{"compound": "NO adspecies on the Si termination of tetragonal MoSi2(112)", "method": "rev-vdW-DF2", "remark": "this method missed its lab check; the surface itself rearranges", "adsorption energy (negative if bound) [eV]": -2.53, "formation energy (against NH3(g), H2O(g) and H2(g)) [eV]": 1.68}
{"compound": "an N vacancy near the interface of Si2N2O on Si(001)", "system": "1.7 Å into the amorphous Si2N2O from interface 2, at a site bonded to 3 Si, Fermi level at the VBM of Si, against N2 molecules", "method": "r²SCAN", "remark": "one site in one model; a nearby site is lower; a lower state of another sort isn't counted; not checked against measurements", "formation energy (charge +1) [eV]": 3.23}
{"compound": "aniline adsorbed on fluorinated anatase TiO2(101), with 5.2 terminal F and 5.2 bridging F per nm²", "system": "molecularly adsorbed at 0.86 per nm²", "method": "r2SCAN+rVV10", "remark": "the gap nearly closes, so it's sensitive to the cell and method", "deformation energy of the surface [eV]": 0.32, "deformation energy of the adsorbate [eV]": 0.10, "interaction energy of the deformed adsorbate and surface [eV]": -1.39, "nonlocal dispersion term of the adsorption energy [eV]": -0.32}
{"compound": "shorted FeCAP made of (001)-oriented Pca21 ZrO2 and (111)-oriented, carbon-terminated TaC electrodes", "system": "monodomain film of 8 cation layers, rocksalt TaC electrodes strained to the film lattice, sharp interfaces, P relative to cubic fluorite", "method": "RPBE on r2SCAN+rVV10 geometries", "remark": "the same calculation in r2SCAN+rVV10 missed its lab check; an electrode reconstructed; includes any change in the interface's bonding", "change in the electron barrier on polarization switching (pointing away from the electrode minus toward it) [eV]": -0.04}
{"compound": "gas-phase dissociative ionization e⁻ + SiH(OMe)3 → SiH(OMe)2 + OCH3⁺ (rearranged) + 2 e⁻", "method": "PBE0-D3(BJ)//ωB97X-D3(BJ)", "remark": "not checked against measurements", "thermochemical threshold energy at 0 K [eV]": 12.26}
{"compound": "acac adsorbed on Ru(0001)", "system": "acac: acetylacetonate", "method": "rev-vdW-DF2", "shortest bond from adsorbate C to surface Ru [Å]": 2.16, "shortest bond from adsorbate O to surface Ru [Å]": 2.15, "longest C-C bond length within the adsorbate [Å]": 1.51, "C-O bond length within the adsorbate [Å]": 1.39}
{"compound": "CC(C)NH2/Co(0001) adsorption system", "method": "r2SCAN+rVV10//rev-vdW-DF2", "remark": "the same calculation in rev-vdW-DF2 missed its lab check", "formation energy (against CH4(g), NH3(g) and H2(g)) [eV]": 5.25}
{"compound": "reaction Ru(C6H6)* → Ru* + C6H6* on Ru/Si-terminated CsCl-type RuSi(110)", "method": "optB88-vdW//rev-vdW-DF2", "remark": "this method puts whole depositions too far uphill", "reaction energy (each species adsorbed separately) [eV]": 1.63}
{"compound": "monoclinic (P21/c) ZrO2 with Ca on 3.12% of the cation sites and compensating vacancies on 1.56% of the O sites", "system": "clamped to the polar phase's (001) plane at +1% biaxial strain, in its own lowest orientation, one quasi-random Zr31CaO63 cell", "method": "LDA", "remark": "not checked against measurements", "energy relative to the polar Pca21 film [meV per formula unit]": -35.6}
{"compound": "amorphous InGaZnO4", "system": "O atom (bonded to 1 In and 2 Ga; 3.93 Å from the defect) at an O vacancy holding two H (charge +2; as one H on metal and a hydroxyl; the missing O was bonded to 2 In and 1 Zn; nearest metals In at 2.0 Å, In at 2.3 Å, Zn at 2.7 Å, Ga at 3.4 Å and Ga at 3.6 Å)", "method": "r²SCAN", "remark": "such values missed their lab check; a learned potential made the glass; the structure isn't a minimum in HSE06", "quadrupole coupling C_Q of ¹⁷O [MHz]": 4.15, "field-gradient asymmetry η": 0.53}
{"compound": "amorphous gallium zinc oxide with an atomic Ga:Zn ratio of 1:1", "system": "Ga atom (bonded to 4 O at 1.79 to 1.85 Å), melt-quench model no. 2, without defects", "method": "HSE06 on r2SCAN geometries", "remark": "such values missed their lab check; a learned potential made the glass", "quadrupole coupling C_Q of ⁷¹Ga [MHz]": -16.7}
{"compound": "reaction Si(CH3)2(OCH(CH2N(CH3)2)(CH3))* → Si(CH3)(OCH(CH2N(CH3)2)(CH3))* + CH3* on Cu(111)", "method": "r2SCAN+rVV10//rev-vdW-DF2", "remark": "the same calculation in rev-vdW-DF2 missed its lab check", "activation barrier from the adsorbed reactant [eV]": 1.11}
{"compound": "reaction Mo(acac)* + O* → Mo(CH3C(O)CHC(CH2)O)* + OH* on Mo(111)", "system": "acac: acetylacetonate", "method": "r2SCAN+rVV10//rev-vdW-DF2", "remark": "the same calculation in rev-vdW-DF2 missed its lab check", "activation barrier from the separately adsorbed reactants [eV]": 0.82}
{"compound": "a shorted capacitor of tetragonal (P4mm) PbZr0.5Ti0.5O3 (001) between SrO-ended SrIrO3(001) electrodes", "system": "17 cation planes thick, ending in (Zr,Ti)O2, ordered alloy, cubic perovskite SrIrO3 strained to fit the film, abrupt single-domain model", "method": "r2SCAN+rVV10", "remark": "the same calculation in HSE06 missed its lab check; sensitive to spin; a band edge is near the Fermi level in r2SCAN+rVV10, so carriers may spill into the film", "electron barrier (interface that the polarization points away from) [eV]": 2.36, "electron barrier (interface that the polarization points toward) [eV]": 0.19, "hole barrier (interface that the polarization points away from) [eV]": 0.48, "hole barrier (interface that the polarization points toward) [eV]": 2.65}
{"compound": "Zn2SnO4", "space_group": "P4122", "system": "Ca on Zn's site, on the 4c site with 4 O neighbours at a mean 1.99 Å", "method": "r²SCAN", "Bader charge of the Ca atom (defect charge 0) [e]": 1.59}
{"compound": "pair of neutral Mo and Ag atoms in vacuum", "system": "collision treated classically, repulsive wall only, lowest state found, as a function of relative translational energy", "method": "scalar-relativistic ωB97M-V", "remark": "not checked against measurements", "momentum-transfer cross section (at 100 eV) [Å²]": 4.85, "momentum-transfer cross section (at 300 eV) [Å²]": 3.11, "momentum-transfer cross section (at 1000 eV) [Å²]": 1.81, "momentum-transfer cross section (at 3000 eV) [Å²]": 0.982}
{"compound": "amorphous InGaZnO4 capped with amorphous HfO2", "system": "Zn atom (bonded to 4 O at 1.93 to 2.16 Å; 2.2 Å from the defect's centre; 6.8 Å into the amorphous InGaZnO4 from the interface) at an O vacancy (charge 0; 6.5 Å into the amorphous InGaZnO4 from the interface) in a stack", "method": "PBEsol ΔSCF on HSE06 geometries", "remark": "atoms' shifts narrowly missed their lab check; one small model of the interface", "core-level Zn 2p binding-energy shift (relative to the mean line inside the amorphous InGaZnO4 without the defect) [eV]": 0.38, "initial-state part of the Zn 2p shift (relative to the mean line inside the amorphous InGaZnO4 without the defect) [eV]": 0.68, "final-state (screening) part of the Zn 2p shift (relative to the mean line inside the amorphous InGaZnO4 without the defect) [eV]": -0.30}
{"compound": "the aqueous equilibrium [Cu(H2O)6]²⁺ + SO4²⁻ ⇌ [Cu(SO4)(H2O)5] + H2O", "system": "ligand, in any protonation state: sulfate", "method": "r2SCAN-D4/SMD//B3LYP-D4 with no outer waters", "remark": "the same calculation in ωB97M-V/SMD missed its lab check; the method's mean absolute error on like measurements is 8.8 log units", "log10 of the binding constant at 25 °C": 14.3}
{"compound": "wurtzite AlN with Ca on 8.33% of the cation sites and Zr on 8.33% of the cation sites", "system": "stress-free, one quasi-random Al40Ca4Zr4N48 cell, lowest unconstrained path found for polarization reversal in 48 formula units", "method": "r2SCAN+rVV10", "volume per cation site (at the transition state) [Å³]": 22.81, "c/a ratio (at the transition state)": 1.573, "calculated band gap (at the transition state) [eV]": 2.78}
{"compound": "amorphous mixed oxide of indium, gallium and zinc in the atomic proportions 3:1:1", "system": "Zn atom (bonded to 4 O at 1.92 to 2.03 Å), melt-quench model no. 1, without defects", "method": "LAK on r2SCAN geometries", "remark": "such values missed their lab check; a learned potential made the glass", "quadrupole coupling C_Q of ⁶⁷Zn [MHz]": 14.5}
{"compound": "the transition state of the gas-phase ligand exchange Ni(tmeda)Cl2 + Si2H6 → NiH(tmeda)Cl + SiH3SiH2Cl", "system": "triplet path; tmeda: tetramethylethylenediamine", "method": "ωB97X-D3(BJ)", "Si-Cl distance (forming bond) [Å]": 2.27, "Si-Cl Mayer bond order (forming bond)": 0.74}
{"compound": "monoclinic HfO2", "space_group": "P21/c", "system": "vacancy of Hf, net spin 0 μB at charge 0 and 1 μB at charge -1", "method": "DD-r2SCAN", "remark": "a lower electronic state was found; such values missed their lab check", "vertical emission energy if radiative (electron capture at charge 0) [eV]": 0.15}
{"compound": "amorphous mixed oxide of indium, gallium and zinc in the atomic proportions 1:4:1", "system": "O atom (bonded to 2 Ga and 1 Zn at 1.83 to 1.97 Å), melt-quench model no. 2, without defects", "method": "r²SCAN", "remark": "such values missed their lab check; a learned potential made the glass", "quadrupole coupling C_Q of ¹⁷O [MHz]": 5.45, "field-gradient asymmetry η": 0.26}
{"compound": "O_i defect in an MIM stack, Pt(111)/a-SiO2/Pt(111)", "system": "3.9 angstrom beneath interface no. 1 within the electrode, 9.9×10¹³ per square centimetre", "method": "r²SCAN", "remark": "one site in one model; includes a wider rearrangement of the stack; only its sign was checked against measurements", "shift of the electron barrier (positive if the effective work function rises) [eV]": -0.01}
{"compound": "gas-phase dissociative electron attachment e⁻ + SiH2(OMe)2 → SiH(OMe)2⁻ + H", "method": "B2GP-PLYP-D3(BJ)//ωB97X-D3(BJ)", "remark": "not checked against measurements", "thermochemical threshold energy at 0 K [eV]": 2.79}
{"compound": "the 180° domain wall on (100) in tetragonal BaTiO3", "system": "at -1% biaxial strain across the polar axis", "method": "r2SCAN+rVV10", "remark": "not checked against measurements", "calculated band gap (of a single domain, on the supercell's k-mesh) [eV]": 2.29, "calculated band gap (with the walls, on the supercell's k-mesh) [eV]": 2.28, "valence band edge relative to a single domain's [eV]": 0.00, "conduction band edge relative to a single domain's [eV]": -0.01}
{"compound": "NO on bare C-type (bixbyite) Y2O3(111)", "system": "molecularly adsorbed at 0.52 per nm²", "method": "RPBE-D3//r2SCAN+rVV10", "remark": "not checked against measurements", "adsorption energy (negative if bound) [eV]": -0.47}
{"compound": "O2 adsorbed on the (111) face of iridium with an existing adlayer of 1.9 EtCp/nm²", "system": "in-plane cell area 1.61 nm²", "method": "r2SCAN+rVV10//rev-vdW-DF2", "remark": "the same calculation in rev-vdW-DF2 missed its lab check on clean surfaces", "adsorption energy (negative if bound) [eV]": -1.65}
{"compound": "C", "space_group": "Fd-3m", "system": "F on C's site, charge +2, 1 unpaired electron, no free-carrier scattering", "method": "r2SCAN + T-matrix and Boltzmann transport", "remark": "this method missed its lab check on dopants that give free carriers; leaves out scattering by the defect's spin or reorientation", "threshold defect concentration (lowering the lattice thermal conductivity at 300 K by 10%) [cm⁻³]": 1.7e+18, "threshold defect concentration (lowering the lattice thermal conductivity at 300 K by 50%) [cm⁻³]": 2.4e+19}
{"compound": "nickel monosilicide", "space_group": "Pnma", "system": "unsupported 1.84-nm-thick nanosheet with (010) faces, made, slab of 11 atomic layers, ordered H adlayer (3.5 atoms/nm²) on the top surface", "method": "PBEsol on rescaled r2SCAN geometries", "remark": "this method missed its lab check on elements' work functions", "work function (mean of the top and bottom faces) [eV]": 4.80}
{"compound": "amorphous mixed oxide of indium, gallium and zinc in the atomic proportions 1:2:1", "system": "O atom (bonded to 1 Ga and 2 Zn; 3.64 Å from the defect) at an O vacancy (charge 0; the missing O was bonded to 1 In, 2 Ga and 1 Zn; nearest metals In at 1.4 Å, Ga at 1.8 Å, Zn at 2.5 Å, Ga at 2.5 Å and Ga at 3.5 Å)", "method": "HSE06 on r2SCAN geometries", "remark": "such values missed their lab check; a learned potential made the glass", "quadrupole coupling C_Q of ¹⁷O [MHz]": 5.76}
{"compound": "Os2Zr", "space_group": "P63/mmc", "system": "after r2SCAN structural relaxation", "method": "PBEsol + Boltzmann transport with a constant mean free path", "remark": "not checked against measurements", "transverse orbital magnetoresistance Δρ/ρ (averaged over three axes, with field times mean free path at 100 T nm) [%]": 2.8, "transverse orbital magnetoresistance Δρ/ρ (averaged over three axes, with field times mean free path at 1000 T nm) [%]": 75, "longitudinal orbital magnetoresistance Δρ/ρ (averaged over three axes, with field times mean free path at 100 T nm) [%]": 1.4, "longitudinal orbital magnetoresistance Δρ/ρ (averaged over three axes, with field times mean free path at 1000 T nm) [%]": 29}